According to transition-state theory on optB88-vdW//r²SCAN+rVV10, the reaction MoCl5 → MoCl4* + Cl* on aminated m-HfO$_2$(001) with 3.8 bridging NH$_2$/nm² and 3.8 bridging OH/nm² (1.06 nm² supercell, gas pressure 10 Pa) (remark: r2SCAN+rVV10 missed its lab check on sticking probabilities; a higher saddle may lie on the way; an unconfirmed saddle; the adsorbed molecule has a nearly broken bond; the saddle may be that of another motion; the slab has a lower form; with estimated vibrations) has a log10 of the rate constant from the adsorbed state in s⁻¹ at 250 °C of 12.2.